DFT results

| crystal | symmetry | system | method | remark | result |
|---|---|---|---|---|---|
| Zn3CoTe4O12 | P-1 | - | DFT-HSE06 | - | net magnetic moment 0.15 μB per atom |
| NbRhCu4 | F-43m, #216 | Mo incorporated on the Nb sublattice, 1 in every 4 substituted | MACE-MPA-0 (machine-learned potential) | - | substitution energy 1.31 eV |
| Ti4Ru | R-3m, #166 | (11-20) surface plane, film 4.4 angstroms in thickness | DFT-HSE06 | - | work function 4.22 eV |
| BaSrPt | F-43m, #216 | - | r²SCANh | doubtful | computed gap between filled and empty levels 0.139 eV |
| InAl5As6 | C2, #5 | (100) surface plane, film 18.3 angstroms in thickness | DFT (LDA) | - | ionization potential 5.33 eV |
| RhBiSe | P213, #198 | (001) surface plane, film 12.6 angstroms in thickness | vdW-DF-cx | - | ionization potential 4.57 eV |
| Y6CoSn2 | P31m, #157 | Cd incorporated on the Sn sublattice, 1 in every 6 substituted | DFT-HSE06 | - | density of states within about 0.4 eV of the Fermi level 0.820 states/eV per atom |
| Cr3Si-type Mo3Sn | - | Y incorporated on the Mo sublattice, 1 in every 24 substituted | DFT-r2SCAN | - | lattice constant a 5.124 Å; mean distance from the doped site to its 14 nearest neighbours 3.025 Å; change in volume per atom 1.831 % |
| Ga3Al4N7 | Cm | Ge substituting for Ga (site 1 of 3), 1 in 6 | DFT-HSE06 | - | substitution energy 2.82 eV |
| Sn2PtSe6 | P-31m | - | vdW-DF2 | - | bulk modulus 26 GPa |
| CsScMnBr6 | P312, #149 | - | DFT-HSE06 | - | lattice constant a 6.974 Å; lattice constant c 8.215 Å |
| orthorhombic silicon diphosphide | Pnma, #62 | - | r²SCAN+D3(BJ) | - | hole mass (harmonic mean over directions) 0.731 m_e |
| Ni2AgIn2 | P-3m1, #164 | (10-10) surface plane, film 11.2 angstroms in thickness | DFT-HSE06 | - | computed band gap 0.00 eV |
| silica | P1, #1 | Be incorporated on the Si sublattice (site 2 of 4), 1 in every 8 substituted | DFT-PBEsol | - | onset of strong absorption (10 per μm) 7.719 eV; reflectance at 589 nm 2.600 %; refractive index at 589 nm 1.306; extinction coefficient at 589 nm 0.214; refractive index at 193 nm 1.593; extinction coefficient at 193 nm 0.012 |
| fluorite-type PtSn2 | - | Sb incorporated on the Pt sublattice, 1 in every 8 substituted | DFT (LDA) | doubtful: it includes the strain energy of another functional's geometry | substitution energy 2.86 eV |
| RuRh5Al6 | Immm, #71 | Ge incorporated on the Al sublattice (next to 6 Rh and 2 Ru), 1 in every 12 substituted | DFT-PBEsol | doubtful | density of states within about 0.4 eV of the Fermi level 0.272 states/eV per atom |